First-principles data

Q: What does r2SCAN give for In6MoO12 [R-3]?
A: The elastic shear modulus is 68 GPa and the Young's modulus (Y) is 179 GPa.

Task: estimate the r²SCAN+U result for CuMn2O6 [P-31m].
Answer: elastic shear modulus 76 GPa and Young's modulus (Y) 198 GPa

Task: estimate the r2SCAN result for AgAlO2 [P63/mmc].
Answer: elastic shear modulus 64 GPa and Young's modulus (Y) 171 GPa

Task: estimate the PBEsol result for Zr7Ta8CrC16 [P-1].
Answer: elastic shear modulus 204 GPa and Young's modulus (Y) 494 GPa